* rock salt BrLi (#225): diffusion Monte Carlo on cohesion (with LDA's fixed nodes) cohesive energy by diffusion Monte Carlo 3.33 eV per atom [measured: cohesive energy = 3.25 eV per atom (from formation heats)]
* orthorhombic MgPTeY (#62): diffusion Monte Carlo on cohesion (with LDA's fixed nodes) cohesive energy by diffusion Monte Carlo 4.34 eV per atom
* hexagonal Al₅C₃N (#186): diffusion Monte Carlo on cohesion (with LDA's fixed nodes) cohesive energy by diffusion Monte Carlo 5.52 eV per atom
* monoclinic BaI₆MgNa₂ (#7): diffusion Monte Carlo on cohesion (with LDA's fixed nodes) cohesive energy by diffusion Monte Carlo 3.00 eV per atom
* CaAlO(AsO4) (C2/c): diffusion Monte Carlo on cohesion (with LDA's fixed nodes) cohesive energy by diffusion Monte Carlo 5.41 eV per atom
* α-Be₃N₂: diffusion Monte Carlo on cohesion (with LDA's fixed nodes) cohesive energy by diffusion Monte Carlo 5.17 eV per atom
* orthorhombic I₃RbSr (#63): diffusion Monte Carlo on cohesion (with LDA's fixed nodes) cohesive energy by diffusion Monte Carlo 3.26 eV per atom
* rhombohedral MgN₂Zr (#166): diffusion Monte Carlo on cohesion (with LDA's fixed nodes) cohesive energy by diffusion Monte Carlo 5.94 eV per atom
* Cs4(CN)Br3 (R3m): diffusion Monte Carlo on cohesion (with LDA's fixed nodes) cohesive energy by diffusion Monte Carlo 3.73 eV per atom
* monoclinic Br₂Ca₃O₂ (#12): diffusion Monte Carlo on cohesion (with LDA's fixed nodes) cohesive energy by diffusion Monte Carlo 4.76 eV per atom
* rhombohedral Al₄C₃: diffusion Monte Carlo on cohesion (with LDA's fixed nodes) cohesive energy by diffusion Monte Carlo 5.53 eV per atom
* LiPN2 (I-42d): diffusion Monte Carlo on cohesion (with LDA's fixed nodes) cohesive energy by diffusion Monte Carlo 4.63 eV per atom